Computed values

Cu2MnHfS4 (space group C2/c)
functional: r2SCAN+rVV10
largest atom-resolved magnetic moment: 4.26 μ_B
magnetic polarization J: 0.00 T
energetic preference for ferromagnetism over the lowest-lying alternative ordering: -22.8 meV per magnetic atom